Crystal  Symmetry  Theory  Remark  E_f [eV per atom]
Rb2YScSe4  P2/m, #10  AM05  -  -1.77
CaAgP  F-43m, #216  PET-OMat-S (machine-learned potential)  -  -0.50
W3RuN4  P3m1, #156  HSE  doubtful: it includes the strain energy of another functional's geometry  0.17
Na4HgP2  R-3m, #166  LDA  -  -0.37
Al2B2P3As  P3m1, #156  PBEsol+D3(BJ)  doubtful: it includes the strain energy of another functional's geometry  -0.10
CdMgSSe  P3m1  r²SCAN+rVV10  -  -1.16
In2B5P3As4  R3m, #160  r²SCAN  doubtful: this method may have relaxed the cell to another structure than the given one  -0.01
Cs2Rb2AuI2Cl  P2/m  GGA-PBEsol  -  -1.34